- YFe₄Si₂ (Pnnm): r2SCAN bulk modulus B_0 135 GPa
- Zr₆ZnTl (P4/mmm): r2SCAN bulk modulus B_0 99 GPa